Calculated properties

Au3Ag2, (001) film, about 7 Å thick ({110} on the underlying cubic axes), with Cu for the outermost Ag by GGA-PBEsol → work function 4.6 eV
diamond cubic silicon, (001) slab, d_slab = 12.2 Å, hydrogen termination by GGA-PBE → surface energy relative to the bulk and H2 molecules 0.469 J/m²
tetragonal WMoO6 (tungsten molybdenum oxide) (space group #99), Mo_W× center, 32-atom supercell by GGA-PBE → theoretical gap between filled and empty levels 0.025 eV
L12 Ag3Au by PW91 → bulk modulus 98 GPa
hexagonal Mg2Zr3O8 (magnesium zirconium oxide) (space group #186), Zr_Mg× center (4-fold site), 26-atom supercell, referenced to the pure elements by GGA-PBE → formation energy 1.0 eV
InSnPBr (space group R3m), neutral P vacancy, 28-atom cell by GGA-PBEsol → density of states within about 0.4 eV of the Fermi level 0.315 states/eV per atom
hexagonal Cr2CO (space group #187), (11-20) slab, t_film = 5.4 Å by GGA-PBE (remark: doubtful) → work function 4.5 eV
antifluorite sodium selenide (space group #225), (110) slab, t_film = 14.5 Å by GGA-PBEsol → ionization energy 4.6 eV
Ta6C5Si (space group C2/m) by r²SCAN+D3(BJ)-ATM (remark: doubtful: it includes the strain energy of another functional's geometry) → formation energy -0.4 eV/atom
orthorhombic MgCuP (magnesium copper phosphide) (space group #62), Cu_P× center, 24-atom supercell, referenced to the pure elements by GGA-PBEsol → formation energy 1.9 eV
cubic CdCuAl4O8 (cadmium copper aluminum oxide) (space group #216) by GGA-PBEsol → formation energy -2.4 eV/atom
Ta3NbS8 (tantalum niobium sulfide), As_S center (next to 1 Nb and 2 Ta) in a sheet, 1 of 24 replaced by r2SCAN meta-GGA → work function 6.1 eV
hexagonal titanium dioxide (TiO2) (space group #180), (10-11) slab, t_film = 7.8 Å by PBEsol+U → surface energy 0.2 J/m2; vs measured: TiO2 (rutile, P42/mnm): mean surface energy 2.2 J/m² (anhydrous surface)
2H-tin disulfide, 2D form, 1L nanosheet by r²SCAN+D3(BJ) → ionization energy 7.1 eV; vs measured: SnS2 (P-3m1): ionisation energy 6.44 eV (single crystal, 300 K, slight surface contamination, possible band bending, XPS)
SiO2 (space group Pna21) by GGA-PBE → lattice constant a 5.134 Å, lattice constant b 7.114 Å, lattice constant c 5.084 Å, density 2.149 g/cm³, mean distance to the nearest neighbour 1.625 Å, shortest distance between two atoms 1.625 Å; vs measured: SiO2 (hexagonal quartz-like): density 2.65 g/cm³
Ba2SnO4, (001) film, about 13 Å thick, with Pb for the outermost Ba by GGA-PBEsol → mean distance to the nearest neighbour 2.231 Å, height between the outermost atoms 10.66 Å, distance from a replaced site to the nearest atom of the rest of the film 2.751 Å
In2GaAlO6 (space group R3), neutral Ga vacancy, 40-atom cell, from the pure elements by r2SCAN meta-GGA (remark: doubtful: it includes the strain energy of another functional's geometry) → formation energy 9.2 eV
monoclinic HfCoNiSi2 (hafnium cobalt nickel silicide) (space group #12), Ge_Si center (next to 3 Co, 1 Ni and 1 Si), 1 of 12 replaced by SevenNet-0 (machine-learned potential) → substitution energy 0.7 eV
orthorhombic La-Co compound La2Co3 (space group #64), (110) slab, t_film = 8.5 Å by GGA-PBEsol → theoretical band gap 0.0 eV
HfTiN (space group Cmmm) by GGA-PBE (remark: doubtful: it includes the strain energy of another functional's geometry) → formation energy -1.3 eV/atom
Na2CoSnO4 (space group C2/m), neutral Sn vacancy, 32-atom cell, from the pure elements by r²SCAN+rVV10 (remark: doubtful: it includes the strain energy of another functional's geometry) → formation energy 5.3 eV
RbAgF3 (space group Pm-3m), neutral Ag vacancy, 35-atom cell by GGA-PBEsol → density of states within about 0.4 eV of the Fermi level 0.247 states/eV per atom
TiSeS (space group P-3m1) by DFT-LDA → density of states within about 0.4 eV of the Fermi level 0.301 states/eV per atom
beta-brass (CuZn) (space group Pm-3m), (110) surface, 8.2 Å film by GGA-PBEsol → density of states within about 0.2 eV of the Fermi level 0.342 states/eV per atom